## clean (110) surface of tungsten, inhibitor layer of acetone (bound by acetone → C3H5O* + ½ H2), 1.48 nm² periodic slab model
r2SCAN+rVV10 results
remark: this method missed its lab check on layers' densities and losses
differential adsorption reaction energy per molecule, 0 → 0.7 molecules/nm² (negative = exothermic): -2.08 eV
differential adsorption reaction energy per molecule, 0.7 → 1.3 molecules/nm² (negative = exothermic): -2.12 eV
differential adsorption reaction energy per molecule, 1.3 → 2 molecules/nm² (negative = exothermic): -2.15 eV
differential adsorption reaction energy per molecule, 2 → 2.7 molecules/nm² (negative = exothermic): -2.35 eV
differential adsorption reaction energy per molecule, 2.7 → 4 molecules/nm² (negative = exothermic): -1.23 eV
differential adsorption reaction energy per molecule, 4 → 4.7 molecules/nm² (negative = exothermic): -0.75 eV

## pristine (0001) facet of Ru, ordered monolayer of the alkyne C14H26 (R-C≡CH → RCC* + ½ H2, R = dodecyl)
optB88-vdW on rev-vdW-DF2 geometries results
remark: not checked against measurements; a small difference, which magnifies errors
ΔE_rxn per additional molecule for a coverage change from 3.97 to 4.54 nm⁻² (exothermic if negative): -2.8 eV
ΔE_rxn per additional molecule for a coverage change from 4.54 to 5.29 nm⁻² (exothermic if negative): -3.1 eV

## bare (101)-oriented anatase TiO₂ substrate, ordered monolayer of the carboxylic acid C3H6O2 (R-COOH → RCOO* + H*, R = ethyl, H* on a surface anion)
BEEF-vdW on rev-vdW-DF2 geometries results
remark: not checked against measurements; a small difference, which magnifies errors; at one density or more, protons moved, so the layer isn't quite the equation's product
ΔE_rxn per additional molecule for a coverage change from 3.45 to 5.17 nm⁻² (exothermic if negative): -1.0 eV

## pristine (100) facet of Cu, ordered monolayer of the amine C8H19N (R-NH2 → RNH2*, R = octyl)
BEEF-vdW on rev-vdW-DF2 geometries results
remark: not checked against measurements; a small difference, which magnifies errors; at one density or more, not every molecule is bonded to the surface
ΔE_rxn per additional molecule for a coverage change from 3.94 to 4.51 nm⁻² (exothermic if negative): -2.1 eV
ΔE_rxn per additional molecule for a coverage change from 4.51 to 5.26 nm⁻² (exothermic if negative): 0.3 eV